Simulation summary

crystal  space group  case  functional  remark  smallest-magnitude principal value of the ¹⁷O hyperfine tensor [MHz]  intermediate-magnitude principal value of the ¹⁷O hyperfine tensor [MHz]  largest-magnitude principal value of the ¹⁷O hyperfine tensor [MHz]  core correction A1c to the ¹⁷O Fermi-contact hyperfine coupling [MHz]
alpha-quartz silica  No. 154  As-F pair (As_{Si}–F_{O}), charge +1, spin 1/2, about C1 symmetry, nucleus: O with 2 Si at 1.61 to 1.63 Å, 3.13 Å from the atom with the most spin  HSE  this charge is never the stable one  -2.73  -2.85  -7.58  1.02
monoclinic hafnium oxide  -  vacancy-vacancy pair (V_{O}–V_{O}), charge -1, spin 1/2, on the O site with 4 Hf at a mean 2.20 Å and the O site with 4 Hf at a mean 2.20 Å, about Ci symmetry, nucleus: O with 3 Hf at 2.03 to 2.11 Å, 3.6 Å from the atom with the most spin, mean of 2 alike  HSE  -  -3.38  -3.51  -9.04  1.25